Computed values

When the reaction Ru(C5H5)(CO)2* + H2 → RuH(C5H5)(CO)2* + H* (with that H on an atom that held the fragment) on β-Si3N4(0001) with 6.0 OH and 6.0 NH per nm², carrying the product of O-H* + RuCpEt(CO)2 → O-Ru(C5H5)(CO)2* + C2H6 (1.50 nm² of surface per supercell) is calculated with r²SCAN+rVV10 (remark: the slab has a lower form), the QTAIM charge of the reacting O atom at the transition state is -1.56 e and the QTAIM charge of the reacting Ru atom at the transition state is 0.97 e.

When the reaction Mo(cht)(CO)2* + H2 → Mo(cht)(CO)2(H2) (which leaves the surface) on Cu2O(100) with 5.6 bridging OH per nm² (a model of copper's native oxide), carrying the product of Mo(cht)(CO)3 → Mo(cht)(CO)2* + CO (1.43 nm² cell) is calculated with r²SCAN+rVV10 (remark: the reference surface relaxed to a lower form), the QTAIM charge of the reacting O atom at the transition state is -1.18 e and the QTAIM charge of the reacting Mo atom at the transition state is 1.36 e.

When the reaction [C2H3O2]* + WF6 → F* + [C2H3O2]WF5* at a full inhibitor layer of acetic acid (bound by AcOH → C2H3O2* + ½ H2; 7.4 per nm²) on bare (110) face of tungsten (1.48 nm² of surface per supercell) is calculated with r²SCAN+rVV10 (remark: its electronic state is in doubt), the QTAIM charge of the reacting O atom at the transition state is -1.19 e and the QTAIM charge of the reacting F atom at the transition state is -0.73 e.

We ran r²SCAN+rVV10 on the reaction Hf(NMe2)4 → HfC8H24N4(H)* (in which the surface's O-H bond parts, with what it took from the surface in brackets; Hf(NMe2)4 = tetrakis(dimethylamido)hafnium) at a full inhibitor layer of p-toluidine (bound by toluidine + OH* → C7H8N* + H2O; 4.2 per nm²), less one molecule per cell, on amorphous HfO$_{2}$ surface with an OH density of 6.7 nm⁻² (1.19 nm² of surface per supercell) (remark: one patch of a glass that a learned potential made) and found that its QTAIM charge of the reacting O atom at the transition state is -1.32 e, its QTAIM charge of the reacting H atom at the transition state is 0.58 e and its QTAIM charge of the reacting N atom at the transition state is -1.22 e.

We ran r²SCAN+rVV10 on the reaction Ru(cymene)(chd·H)* + H2 → RuH(cymene)(chd·H)* + H* (with that H on an atom that held the fragment) on amorphous SiO2 with 4.1 OH per nm², carrying the product of O-H* + Ru(cymene)(chd) → O-Ru(cymene)(chd·H)* (1.45 nm² cell) (remark: one patch of a glass that a learned potential made; the precursor's own reaction is doubtful; the slab has a lower form) and found that its QTAIM charge of the reacting O atom at the transition state is -1.56 e and its QTAIM charge of the reacting Ru atom at the transition state is 0.83 e.

When the reaction O-H* + Ru(PhEt)(Et-chd) → O-Ru(PhEt)(Et-chd·H)* (Ru(PhEt)(Et-chd) = (1-ethyl-1,4-cyclohexadiene)(ethylbenzene)ruthenium) on amorphous Si$_{2}$N$_{2}$O functionalized with NH$_{2}$ at 1.7/nm², OH at 3.4/nm² and NH at 3.4/nm² (1.18 nm² of surface per supercell) is calculated with r²SCAN+rVV10 (remark: one patch of a glass that a learned potential made; the slab has a lower form), the QTAIM charge of the reacting O atom at the transition state is -1.57 e, the QTAIM charge of the reacting H atom at the transition state is 0.18 e, the QTAIM charge of the reacting Ru atom at the transition state is 0.81 e and the QTAIM charge of the reacting C atom at the transition state is -0.12 e.

We ran r²SCAN+rVV10 on the reaction [CH3O]* + Mo(cht)(CO)3 → [CH3O]Mo(cht)(CO)2* + CO (Mo(cht)(CO)3 = tricarbonyl(cycloheptatriene)molybdenum) at a full inhibitor layer of trimethoxy(propyl)silane (bound by Si(nPr)(OMe)3 → SiC5H13O2* + CH3O*; 1.7 per nm²) on bare TiN(100) (1.78 nm² cell) (remark: a spectator ligand has slipped on or left its metal; an unconfirmed saddle) and found that its QTAIM charge of the reacting O atom at the transition state is -1.21 e, its QTAIM charge of the reacting Mo atom at the transition state is 1.44 e and its QTAIM charge of the reacting C atom at the transition state is 1.14 e.

We ran r²SCAN+rVV10 on the reaction WF6 → WF5* + F* at a full inhibitor layer of (dimethylamino)trimethylsilane (bound by SiMe3(NMe2) + H* → SiC3H9* + C2H7N; 2.7 per nm²) on amorphous Al$_{2}$O$_{3}$ surface with an OH density of 7.2 nm⁻² (1.11 nm² of surface per supercell) (remark: one patch of a glass that a learned potential made; the slab has a lower form) and found that its QTAIM charge of the reacting O atom at the transition state is -1.52 e, its QTAIM charge of the reacting Al atom at the transition state is 2.61 e, its QTAIM charge of the reacting W atom at the transition state is 3.44 e and its QTAIM charge of the reacting F atom at the transition state is -0.77 e.